Calculated properties

## ordered Mg0.5Cd0.5Zn2P2 [C2/m]
PET-OMat-S (machine-learned potential) results
G_VRH: 25.49 GPa
aggregate Young's modulus Y (VRH): 67.91 GPa
maximum zone-centre vibrational frequency of the computational cell: 299.3 cm-1
mixing energy relative to MgZn2P2 and CdZn2P2 in the P-3m1 structure: 5.095 meV atom⁻¹
Poisson's ratio (Voigt–Reuss–Hill average): 0.332
longitudinal acoustic velocity (polycrystalline average): 4.618 km/s

## IrCu [C2/m]
HSE06 results
computed E_g: 0.00 eV

## ordered Mg0.625Zn0.375O [P2/m], neutral O monovacancy (V_O) (site 4 of 4), 32-atom cell
B1WC results
computed largest energy gap near the Fermi level: 2.604 eV
computed energy gap between occupied and unoccupied states: 2.604 eV

## SnSiTe3 [P-31m]
r²SCAN+rVV10 results
density of states within about 0.4 eV of the Fermi energy: 0.332 states/eV per atom

## Hf5Zr2C3N4 [Cm]
AM05 results
density of states within about 0.4 eV of the Fermi energy: 0.243 states/eV per atom

## ordered Hf2CoNiSi0.5Ge3.5 [Cm]
r2SCAN results
density of states within about 0.4 eV of the Fermi energy: 0.404 states/eV per atom
mixing energy relative to Hf2CoNiSi4 and Hf2CoNiGe4 in the Pm structure: 7.673 meV atom⁻¹

## Ru4Co7Ni [P3m1]
PBEsol results
formation energy per atom: 0.12 eV per atom

## Ba3Sr2Al5Sn [P-6m2]
HSE03 results
remark: doubtful
density of states within about 0.4 eV of the Fermi energy: 0.347 states/eV per atom

## Y3Sc5N8 [Pm], neutral Y-on-Sc antisite defect (Y_Sc) (site 3 of 5), 32-atom cell, from the pure elements
r2SCAN results
ΔE_f: 0.55 eV

## MgYPd4Sn2 [R-3m]
HSE06 results
computed E_g: 0.00 eV

## MgPtPd4 [Cmmm], (100) surface, 5.9 Å film
HSE06 results
remark: doubtful: it includes the strain energy of another functional's geometry
surface energy per unit area: 1.56 J m-2

## BeHg2ZnSeTe3 [Pm]
PBEsol results
bulk modulus: 49 GPa

## Cs4IrO4 [C2/m], (0 1 0) slab, 13.3 Å film
HSE06 results
computed E_g: 1.89 eV

## Hf5Fe4Al [P4/mmm], Zr substitutional on Hf (Zr_Hf) (site 1 of 3), 1 in 20
PBEsol+DMFT results
highest long-lived on-site d-electron moment in the paramagnetic (PM) phase: 0.491 μ_B
highest instantaneous on-site magnetic moment of the d electrons: 1.721 μ_B

## Ti2CSb [R-3m], (11-20) slab, 4.8 Å film
HISS results
workfunction: 4.18 eV

## Ru4NiAl5 [C2/m]
r²SCAN+rVV10 results
remark: doubtful: it includes the strain energy of another functional's geometry
formation energy per atom: -0.74 eV per atom

## BaCuBSe3 [C2/m], (0 0 1) slab, 7.1 Å film
HSE06 results
computed E_g: 1.97 eV

## Mg2TaN3 [C2/c]
HSEsol results
m_e*: 0.57 mₑ

## BaAgSn [P4/nmm], (1 0 0) slab, 9.7 Å film
HSE06 results
remark: doubtful: it includes the strain energy of another functional's geometry
surface energy per unit area: 0.56 J m-2

## ordered Mg0.5Zn0.5Ni2 [F-43m], Ag substitutional on Zn (Ag_Zn), 1 in 4
r2SCAN results
substitution energy: 0.44 eV

## Au3In3S3Te2Se [Cm]
PBEsol results
density of states within about 0.4 eV of the Fermi energy: 0.310 states/eV per atom
maximum zone-centre vibrational frequency of the computational cell: 216.7 cm-1
mixing energy relative to AuInSTe and AuInSSe in the R3m structure: 2.942 meV atom⁻¹

## NiPSe3 [C2/m], Ge substituting for P, 1 in 6
rVV10 results
remark: not the ground state; doubtful: the moment doesn't fit the electron count, so bands are partly filled on this k-mesh
density of states within about 0.4 eV of the Fermi energy: 0.516 states/eV per atom
near-E_F spin polarization: 10.12 %
M_tot per cell: 8.209 μ_B
largest single-site spin moment (m_max): 0.879 μ_B

## TiPdAl [P63/mmc], neutral Ti-on-Pd antisite defect (Ti_Pd), 36-atom cell
r2SCAN results
average outward breathing displacement of the defect's nearest neighbours: 0.036 Å
maximum host-atom displacement: 0.157 Å

## NiNbO4 [C2/m], (0 0 1) slab, 12.2 Å film
HSE06 results
net spin moment: 0.17 Bohr magnetons per atom